First-principles data

[CHGNet 0.3.0 (machine-learned potential)] rocksalt aluminium nitride, (110) biaxial strain, ε = -3%: min. optical phonon freq. at Γ (imag. as negative) = 301.9 cm-1
[SevenNet-0 (machine-learned potential)] LiAuF6 (R-3), -0.8% biaxial strain in the (0001) plane: min. optical phonon freq. at Γ (imag. as negative) = 90.88 cm-1
[MACE-MPA-0+D3(BJ) (machine-learned potential)] PAsO4 (Pnma), (001) biaxial strain, ε = -2.4%: min. optical phonon freq. at Γ (imag. as negative) = -50.18 cm-1
[DFT-PBE] TiTaC (P3m1): min. optical phonon freq. at Γ (imag. as negative) = 161.3 cm-1
[DFT-PBEsol] AlGa3N2P2 (P3m1): min. optical phonon freq. at Γ (imag. as negative) = 64.40 cm-1
[SevenNet-l3i5 (machine-learned potential)] GaIn2ScO6 (R3), (0001) biaxial strain, ε = -2.4%: min. optical phonon freq. at Γ (imag. as negative) = 132.3 cm-1
[DFT-PBE] BiPb2TaO6 (Fm-3m): min. optical phonon freq. at Γ (imag. as negative) = -207.8 cm-1
[SevenNet-l3i5 (machine-learned potential)] ZrAl2BaSe6 (I-42m): min. optical phonon freq. at Γ (imag. as negative) = -152.4 cm-1
[DFT-PBE] ZnCd2S2Se (P3m1), [11-20] axis strained by +3.6%, remaining dimensions unchanged: min. optical phonon freq. at Γ (imag. as negative) = 39.09 cm-1
[DFT-PBE] Sr2H3I (P-3m1), -2% uniaxial strain along [1-100]: min. optical phonon freq. at Γ (imag. as negative) = 65.87 cm-1, ε∞ (isotropic average) = 4.561, directionally averaged long-wavelength refractive index = 2.136
[SevenNet-l3i5 (machine-learned potential)] tungstic oxide (WO3) (Pm-3m), [001] axis strained by -4.5%, remaining dimensions unchanged: min. optical phonon freq. at Γ (imag. as negative) = -216.4 cm-1
[MACE-MPA-0 (machine-learned potential)] AlGa3Zn2O8 (R-3m): min. optical phonon freq. at Γ (imag. as negative) = 119.7 cm-1
[PET-OMAD-S (machine-learned potential)] CdHg3STe3 (Pmm2), +1.5% uniaxial strain along [100]: min. optical phonon freq. at Γ (imag. as negative) = 17.69 cm-1
[DFT-r2SCAN] rhombohedral germanium(II) telluride, (11-20) biaxial strain, ε = -0.8%: min. optical phonon freq. at Γ (imag. as negative) = 100.1 cm-1
[PET-OMat-S (machine-learned potential)] ordered Si0.5Ge0.5 (P-3m1), (0001) biaxial strain, ε = -2.4%: min. optical phonon freq. at Γ (imag. as negative) = 55.19 cm-1
[DFT-r2SCAN] SnInTe2 (P4/mmm): min. optical phonon freq. at Γ (imag. as negative) = 35.17 cm-1
[MACE-MPA-0 (machine-learned potential)] PdFe2Ru (P4/mmm) (remark: not the ground state): min. optical phonon freq. at Γ (imag. as negative) = 112.1 cm-1
[GFN1-xTB (tight binding)] ordered In0.5Ga0.5N (P3m1): min. optical phonon freq. at Γ (imag. as negative) = 78.70 cm-1
[PET-MAD-S 1.6 (machine-learned potential)] cubic BaZrO3 (Pm-3m), +1.2% uniaxial strain along [111]: min. optical phonon freq. at Γ (imag. as negative) = 95.01 cm-1
[revPBE] ordered CdS0.5Se0.5 (P-4m2): min. optical phonon freq. at Γ (imag. as negative) = 48.13 cm-1
[PET-MAD-S 1.6 (machine-learned potential)] SnSi5Ge6 (C2): min. optical phonon freq. at Γ (imag. as negative) = 78.53 cm-1
[DFT-PBE] WC-type chromium monocarbide, (0001) biaxial strain, ε = -1%: min. optical phonon freq. at Γ (imag. as negative) = 553.9 cm-1
[PET-MAD-S 1.6 (machine-learned potential)] Ti2NbHfSi4 (Pmmm): min. optical phonon freq. at Γ (imag. as negative) = -99.03 cm-1
[PET-OMat-S (machine-learned potential)] CoPt2Fe (Pmmm): min. optical phonon freq. at Γ (imag. as negative) = 95.96 cm-1